[PBEsol] Ir7Sn (space group Fm-3m), +2.4% uniaxial strain along [110]: volume = 14.8 Å³ per atom
[HSE06] Al5Rh2Ta (space group #139): elastic constant C33 = 263.4 GPa, elastic constant C44 = 105.1 GPa, Poisson's ratio (Hill average) = 0.239, longitudinal speed of sound in a polycrystal = 6.374 km/s, transverse speed of sound in a polycrystal = 3.735 km/s, elastic Debye temperature = 504.1 K
[PET-OMat-S (machine-learned potential)] Al3RuHf2 (space group #194): bulk modulus = 137 GPa
[r2SCAN] SnBa4Ge3O12 (space group #1), +2% (001) biaxial strain, out-of-plane dimension fixed: hole mass (harmonic mean over directions) = 3.355 m_e, mean in-plane stress, positive in tension = 2.446 GPa